Computed values

| compound | system | theory | result |
|---|---|---|---|
| CH₃C(O)₂CC(CH)O adsorbed on the Ru(10-15) surface | - | rev-vdW-DF2 | nearest surface Ru distance from adsorbate C 2.04 angstrom; nearest surface Ru distance from adsorbate O 2.00 angstrom; maximum C-C bond length within the adsorbate 1.54 angstrom; longest C-O bond length in the adsorbate 1.48 angstrom |
| benzotriazole adsorbed on bare RuAl(110) | intact molecule, surface coverage 1.00 nm^-2 | rev-vdW-DF2 | minimum C-Ru distance between adsorbate C and surface Ru 2.19 angstrom |
| (2,4-dimethylpentadienyl)(ethylcyclopentadienyl)ruthenium adsorbed on bare RuO2(110) | intact molecule, surface coverage 0.85 nm^-2 | vdW-DF2 | minimum C-Ru distance between adsorbate C and surface Ru 2.40 angstrom |
| CH₃NCH₂ on CsCl-structured RuSi(110), mixed Ru/Si termination | - | rev-vdW-DF2 | nearest surface Ru distance from adsorbate C 2.15 angstrom; nearest surface Si distance from adsorbate N 1.84 angstrom; nearest surface Ru distance from adsorbate N 2.25 angstrom; C–H bond length in the adsorbate 1.10 angstrom; C–N bond length in the adsorbate 1.47 angstrom |